Calculated properties

Task: estimate the PW91 result for Ru3Pd (space group Pm-3m) (remark: doubtful: it includes the strain energy of another functional's geometry).
Answer: ΔH_mix from the Fm3̄m end members Pd and Ru 148.2 meV atom⁻¹